DD-PBE0 on HSE06 geometries gives Fe on Ga's site next to interstitial H in wurtzite GaN (P63mc) (charge +1, spin 5/2, about C3v symmetry, nucleus: Ga with 4 N at 1.94 to 1.95 Å, 3.32 Å from the atom with the most spin, mean of 6 alike) a quadrupole coupling eQVzz/h of ⁶⁹Ga of 4.40 MHz and a net spin on the atom (in its Voronoi cell) of 0.012 electrons. PBEsol on HSE06 geometries predicts that Mg on Zn's site next to Zn on Ga's site in InGaZnO4 (P2/m) (Ga and Zn ordered in rows, charge 0, spin 1/2, about C1 symmetry, nucleus: Ga with 5 O at 1.88 to 2.00 Å, 1.94 Å from the atom with the most spin) has a quadrupole coupling eQVzz/h of ⁶⁹Ga of 16.3 MHz and a net spin on the atom (in its Voronoi cell) of -0.006 electrons. r2SCAN on HSE06 geometries predicts that As substituting for O (As_O) in monoclinic Ga₂O₃ (charge +2, spin 1/2, on the O site with 3 Ga at a mean 1.91 Å, about C1 symmetry, nucleus: Ga with 4 O at 1.82 to 1.89 Å, 3.06 Å from the atom with the most spin) (remark: this charge is never the stable one) has a quadrupole coupling eQVzz/h of ⁶⁹Ga of 14.9 MHz and a net spin on the atom (in its Voronoi cell) of 0.003 electrons.